DFT results

ordered LaSb₂O₄Br₀.₅Cl₀.₅ in I4/mmm, No. 139; HSE06 hybrid DFT; D_calc: 6.196 g/cm3; mean nearest-neighbor separation: 2.361 Å; cell length a: 5.448 Å; cell parameter along the c axis: 18.21 Å; average distance from Cl to its 20 nearest neighbors: 3.551 Å; average distance from Br to its 20 nearest neighbors: 3.551 Å
ordered Hf₀.₂₅Zr₀.₂₅Ti₀.₅N in P4mm, No. 99; r2SCAN meta-GGA; calculated band gap E_g: 0.00 eV